DFT results

The reaction GaH(g) → GaH* (adsorption of a growth species) on H-covered (000-1) surface of GaN (H on three top atoms in four, 1.05 nm² cell) was studied in HSE06-D3(BJ)//r2SCAN+rVV10 (remark: not checked against measurements), where its adsorption energy (negative values indicate binding) equals -1.64 eV.
the reaction (CH3)3CNH2* + O* → (CH3)3CNH* + OH* on Mo(110) precovered with 10.7 O per nm² (1.12 nm² cell) was studied in rev-vdW-DF2 (remark: the layer has a lower arrangement that the search missed; the layer rearranges into a higher form than its reference, and a lower one may exist), where its N-H bond length in the transition state (breaking bond) equals 1.47 Å, its TS H···O distance (bond formation) equals 1.12 Å, its absolute value of the transition-state imaginary frequency, frozen slab equals 969 cm-1, its q_ads(TS), net Bader charge equals -0.95 e and its zero-point energy contribution to the forward activation barrier equals -0.16 eV.